Computed values

* LiInPb₂O₆ in Pmm2, #25: r2SCAN (remark: doubtful: it includes the strain energy of another functional's geometry) E_form -1.19 eV/atom
* farringtonite Mg₃P₂O₈: PBE minimum first-shell distance around O 1.543 Å, distance from oxygen to the furthest atom in its first coordination sphere 1.564 Å
* Cd4Zn2SSe5 in P3m1, -1.5% biaxial strain in the (0001) plane, other dimensions held: HSE06@PBE computed E_g^dir 1.526 eV
* SnGeSb4Se8 in Cm, +3% biaxial strain in the (010) plane, other dimensions held: r2SCAN strain energy 6.817 meV per atom, mean in-plane normal stress in the tension-positive convention 1.177 GPa